Computed values

compound & symmetry & method & electron-phonon coupling λ \\
\hline
Sc3GaN2 & P63/mmc & linear response in r2SCAN & 1.16 \\
hexagonal ScRuSi & P-62m, hexagonal & linear response in r2SCAN & 0.34 \\